LiBi2Cl7 [P-1] by r2SCAN + spin-orbit coupling => valence spin splitting 0.00 meV, valence spin splitting coefficient α 0.00 eV Å, conduction spin splitting 0.00 meV, conduction spin splitting coefficient α 0.00 eV Å
CeNi5 [P6/mmm] by r2SCAN meta-GGA => electrons per atom (filled shells, Ce 5d) 2.8, band centre from the Fermi level (filled shells, Ce 5d) -3.09 eV, electrons per atom (filled shells, Ce 4f) 1.1, band centre from the Fermi level (filled shells, Ce 4f) -1.21 eV, electrons per atom (filled shells, Ni 3d) 8.8, band centre from the Fermi level (filled shells, Ni 3d) -2.11 eV